First-principles data

We ran hybrid DFT (HSE06) on Zr on Y's site next to interstitial O in cubic Y2O3 (space group Ia-3) (charge 0, spin 1/2, on the Y site with 6 O at a mean 2.28 Å, about C1 symmetry, nucleus: Y with 7 O at 2.24 to 2.48 Å, 2.3 Å from the atom with the most spin) (remark: this charge is never the stable one; the isotropic part lacks core polarization) and found that its smallest-magnitude principal component of A(⁸⁹Y) is 6.45 MHz, its intermediate-magnitude principal component of A(⁸⁹Y) is 8.19 MHz and its ⁸⁹Y principal hyperfine coupling constant (largest in magnitude) is 8.77 MHz.